Computed values

compound; system; method; remark; result
reaction CO2* → CO* + O* on Ni-terminated δ-Ni2Si(100) (axes b < a < c) precovered with 5.7 CO per nm²; periodic surface cell of 1.05 square nanometres; harmonic transition-state theory on optB88-vdW//rev-vdW-DF2; "the same calculation in rev-vdW-DF2 missed its lab check on clean surfaces' barriers; the layer rearranges into a higher form than its reference, and a lower one may exist"; "log10(kf/s⁻¹) at 200 °C 4.0; log10(kf/s⁻¹) at 300 °C 5.3; log10(kf/s⁻¹) at 400 °C 6.1; common logarithm of the rate constant of the back reaction in s⁻¹ per site, at 300 °C and unit coverages 0.5; log10 of the reactive sticking probability at 300 °C, assuming no blocking by the layer -5.8"
reaction Mo(CH2CHCH2)Cp(CO)2* → MoCp(CO)2* + CH2CHCH2* on Mo(110) precovered with 4.6 NH per nm²; periodic surface cell of 1.75 square nanometres; harmonic transition-state theory on rev-vdW-DF2; "this method missed its lab check on clean surfaces' barriers; the barrier may be too high, as the path starts above the reactants' lowest state; the saddle has no imaginary mode on a rigid slab; may be too fast, as any rise to the separated fragments isn't counted"; "log10(kf/s⁻¹) at 200 °C 6.9; log10(kf/s⁻¹) at 300 °C 7.9; log10(kf/s⁻¹) at 400 °C 8.6; log10 of the reactive sticking probability at 300 °C, assuming no blocking by the layer 0.0"
dissociation of adsorbed CHCHCC(O)CH2CH2CC into adsorbed CCHCC(O)CH2CH2CC and H on Ir(100); -; harmonic transition-state theory on RPBE//rev-vdW-DF2; -; "log10(kf/s⁻¹) at 200 °C 3.4; log10(kf/s⁻¹) at 300 °C 5.2; log10(kf/s⁻¹) at 400 °C 6.4; common logarithm of the rate constant of the back reaction in s⁻¹ per site, at 300 °C and unit coverages 6.2"
AlH(CH2CHCH2)(ads) → Al(CH2CHCH2)(ads) + H(ads) on Al-terminated NiAl(100); -; harmonic transition-state theory on RPBE//rev-vdW-DF2; -; "log10(kf/s⁻¹) at 200 °C 11.1; log10(kf/s⁻¹) at 300 °C 11.6; log10(kf/s⁻¹) at 400 °C 11.9; common logarithm of the rate constant of the back reaction in s⁻¹ per site, at 300 °C and unit coverages 9.9"
surface reaction ZrBr4* + AlI2* → AlBrI2* + ZrBr3* on Al-terminated D0_23-ZrAl3(110); -; harmonic transition-state theory on RPBE//rev-vdW-DF2; further bonds break past the saddle; "log10 of the site-normalized forward rate constant in s⁻¹ at unit coverages, 200 °C 3.8; log10 of the site-normalized forward rate constant in s⁻¹ at unit coverages, 300 °C 5.4; log10 of the site-normalized forward rate constant in s⁻¹ at unit coverages, 400 °C 6.5; common logarithm of the rate constant of the back reaction in s⁻¹ per site, at 300 °C and unit coverages 8.5"
HCl* dissociation step to Cl* + H* on CoAl(110), Al/Co termination, 7.7 Cl per nm² precoverage; periodic surface cell of 0.91 square nanometres; harmonic transition-state theory on r²SCAN+rVV10//rev-vdW-DF2; "the same calculation in rev-vdW-DF2 missed its lab check on clean surfaces' barriers; the saddle is mainly another motion than the bond's breaking; the slab's lower magnetic state isn't used"; "log10(kf/s⁻¹) at 200 °C 8.5; log10(kf/s⁻¹) at 300 °C 9.1; log10(kf/s⁻¹) at 400 °C 9.5; common logarithm of the rate constant of the back reaction in s⁻¹ per site, at 300 °C and unit coverages -0.9"
reaction Ru(dmbd)(CO)3* + O* → Ru(CH3C(CH)C(CH2)CH3)(CO)3* + OH* on Ru(10-15); dmbd: 2,3-dimethylbutadiene; harmonic transition-state theory on RPBE//rev-vdW-DF2; the barrier may be far too high, as the path may not begin at the reactant's lowest pose; "log10 of the site-normalized forward rate constant in s⁻¹ at unit coverages, 200 °C -3.3; log10 of the site-normalized forward rate constant in s⁻¹ at unit coverages, 300 °C -0.4; log10 of the site-normalized forward rate constant in s⁻¹ at unit coverages, 400 °C 1.7; common logarithm of the rate constant of the back reaction in s⁻¹ per site, at 300 °C and unit coverages -7.0"
reaction SiH3Cl* → SiH3* + Cl* on Si-terminated MnP-type RhSi(011) (axes b < a < c) precovered with 4.4 CH2CHCH2 per nm²; periodic surface cell of 1.58 square nanometres; harmonic transition-state theory on rev-vdW-DF2; "this method missed its lab check on clean surfaces' barriers; an adsorbed state may be short-lived; the layer rearranges into a higher form than its reference, and a lower one may exist; the path may rise further; only an estimate, as no saddle converged"; "log10(kf/s⁻¹) at 200 °C -2.1; log10(kf/s⁻¹) at 300 °C 0.3; log10(kf/s⁻¹) at 400 °C 1.9"
elementary step Ru(cyclo-CH2CHCHCHCHCH)(CO)3* → Ru(CO)3* + cyclo-CH2CHCHCHCHCH* on RuAl(110) (Al/Ru-terminated); -; harmonic transition-state theory on RPBE//rev-vdW-DF2; "a ligand is bound by another atom than usual; an earlier saddle may be higher"; "log10(kf/s⁻¹) at 200 °C 13.0; log10(kf/s⁻¹) at 300 °C 13.1; log10(kf/s⁻¹) at 400 °C 13.1"
Rh(hfac)(CO)2* → Rh(hfac)(CO)* + CO* on Rh(111) + 11.4 Al/nm²; 1.57 nm² cell, hfac: hexafluoroacetylacetonate; harmonic transition-state theory on optB88-vdW//rev-vdW-DF2; "the same calculation in rev-vdW-DF2 missed its lab check on clean surfaces' barriers; the surface itself rearranges; it may split as it lands; the layer has a lower arrangement that the search missed; the search may have missed a lower arrangement of the layer; may be too fast, as any rise to the separated fragments isn't counted"; "log10(kf/s⁻¹) at 200 °C 6.5; log10(kf/s⁻¹) at 300 °C 7.5; log10(kf/s⁻¹) at 400 °C 8.3"
reaction Pt(MeCp)(CH3)2* → Pt(CH3)2* + (MeCp)* on Si-terminated PtSi(011) (axes b < a < c); -; harmonic transition-state theory on optB88-vdW//rev-vdW-DF2; the same calculation in rev-vdW-DF2 missed its lab check on barriers; "log10(kf/s⁻¹) at 200 °C 9.8; log10(kf/s⁻¹) at 300 °C 10.4; log10(kf/s⁻¹) at 400 °C 10.8"
the reaction SiHCl3* → SiHCl2* + Cl* on Ni/Si-terminated NiSi(111) precovered with 1.9 (Cp) per nm²; 1.54 nm² cell; harmonic transition-state theory on optB88-vdW//rev-vdW-DF2; "the same calculation in rev-vdW-DF2 missed its lab check on clean surfaces' barriers; the surface itself rearranges; the layer rearranges into a higher form than its reference, and a lower one may exist; a lower path, on which other bonds change too, may exist; the saddle is mainly another motion than the bond's breaking"; "log10(kf/s⁻¹) at 200 °C 0.4; log10(kf/s⁻¹) at 300 °C 2.4; log10(kf/s⁻¹) at 400 °C 3.8; common logarithm of the rate constant of the back reaction in s⁻¹ per site, at 300 °C and unit coverages -10.7; log10 of the reactive sticking probability at 300 °C, assuming no blocking by the layer -7.9"
the reaction N(CH3)3* → CH3N(CH2)CH3* + H* on Al-terminated Ni2Al3(10-11); -; harmonic transition-state theory on RPBE//rev-vdW-DF2; -; "log10(kf/s⁻¹) at 200 °C 0.1; log10(kf/s⁻¹) at 300 °C 2.3; log10(kf/s⁻¹) at 400 °C 3.8; common logarithm of the rate constant of the back reaction in s⁻¹ per site, at 300 °C and unit coverages -2.8; log₁₀ of the surface reaction probability per collision from the gas phase at 300 °C -12.7"
dissociation of SiH2N(C(CH3)(NCH3))(CH3)* into Me-amd* and SiH2* on Co/Si-terminated CoSi2(110); Me-amd: N,N'-dimethylacetamidinate; harmonic transition-state theory on rev-vdW-DF2; this method missed its lab check on barriers; "log10(kf/s⁻¹) at 200 °C 8.5; log10(kf/s⁻¹) at 300 °C 9.4; log10(kf/s⁻¹) at 400 °C 10.0; common logarithm of the rate constant of the back reaction in s⁻¹ per site, at 300 °C and unit coverages 6.8"
CH3CHCH3(a) → CH3CHCH2(a) + H(a) on Ti5Si3(0001)-Si/Ti; -; harmonic transition-state theory on RPBE//rev-vdW-DF2; "the program warned about an electronic state; the barrier may be too low, as DFT didn't follow the whole path"; "log10(kf/s⁻¹) at 200 °C 4.7; log10(kf/s⁻¹) at 300 °C 6.1; log10(kf/s⁻¹) at 400 °C 7.1; common logarithm of the rate constant of the back reaction in s⁻¹ per site, at 300 °C and unit coverages -2.4"
surface reaction cyclo[CH2CH2CH2CH2CH2CH2CH2CH2](ads) → cyclo[CH2CH2CH2CH2CH2CH2CH2CH](ads) + H(ads) on Pt(111); -; harmonic transition-state theory on rev-vdW-DF2; this method missed its lab check on barriers; "log10(kf/s⁻¹) at 200 °C 6.2; log10(kf/s⁻¹) at 300 °C 7.3; log10(kf/s⁻¹) at 400 °C 8.1; common logarithm of the rate constant of the back reaction in s⁻¹ per site, at 300 °C and unit coverages 6.3; log₁₀ of the surface reaction probability per collision from the gas phase at 300 °C -1.9"